Calculated properties

hybrid DFT (HSE06) predicts that HAsO₃ in C2/c, monoclinic has a computed lowest direct bandgap of 5.32 eV.
DFT (r2SCAN) gives TaNa₃F₈ in C2/c, monoclinic a computed lowest direct bandgap of 5.69 eV.